Simulation summary

C40 NbSi₂ (P6₄22), (0001)-oriented surface, 8.8-Å-thick slab by GGA-PBEsol -> E_surf 2.50 J/m²
AgCuIn4 (I422), (100) surface, 13.8 Å film by GGA-PBE -> average nearest-neighbour interatomic distance 2.809 Å, vertical distance between the film's topmost and bottommost nuclei 12.51 Å, closest atom–atom distance 2.744 Å